{"formula": "TaLaO₄", "sg": "I4₁/amd", "xc": "HSE06+BSE", "remark": "doubtful", "binding energy of the lowest Q = 0 exciton [eV]": 0.845, "n(589 nm) with excitonic effects": 1.998}
{"formula": "Pt5Pd3", "sg": "R-3m", "xc": "PBEsol", "mean density of states in a window of roughly ±0.2 eV centred on EF [states/eV per atom]": 1.827, "G_VRH [GPa]": 69.84, "Young's modulus E in the Hill approximation [GPa]": 192.2, "elastic tensor component C11 [GPa]": 372.6, "elastic tensor component C12 [GPa]": 211.5, "elastic tensor component C13 [GPa]": 197.5}
{"formula": "Mg2HgZn5S8", "sg": "P3m1", "xc": "HSE06", "remark": "without LO-TO splitting", "highest phonon wavenumber at q = 0 (without LO–TO splitting) [cm⁻¹]": 415}
{"formula": "SnGeO₂", "sg": "P4mm", "xc": "r2SCAN+rVV10", "mean atomic volume [A^3/atom]": 15.3}
{"formula": "Na2TlPS4", "sg": "I-42m", "xc": "r2SCAN+SOC", "mean atomic volume [A^3/atom]": 24.9}
{"formula": "Cd4Al3GaAs4O4", "sg": "P1", "xc": "MACE-MPA-0 (machine-learned potential)", "enthalpy of formation [eV atom⁻¹]": -0.93}
{"formula": "InPO2S2", "sg": "P1", "xc": "MS2", "me* [m_e]": 0.58}
{"formula": "Ga₅P₃As₂", "sg": "Imm2", "xc": "optB88-vdW", "direction-averaged hole mass mh (harmonic mean) [m_e]": 0.135}